First-principles data

Crystal  System  Theory  Remark  ¹⁷O quadrupolar coupling constant C_Q [MHz]  EFG asymmetry parameter η
amorphous InGaZnO4 (a-InGaZnO4)  O atom (bonded to 1 In, 1 Ga and 1 Zn; to 2 In, 1 Ga and 1 Zn without the defect; 3.82 Å from the defect) at an O vacancy holding two H (charge 0; as two H on metals; the missing O was bonded to 1 In, 1 Ga and 1 Zn; nearest metals Ga at 1.8 Å, Zn at 2.2 Å, In at 2.3 Å, Zn at 2.8 Å and Ga at 3.6 Å)  r2SCAN  such values missed their lab check; a learned potential made the glass; includes a lasting rearrangement of the glass  -2.50  0.28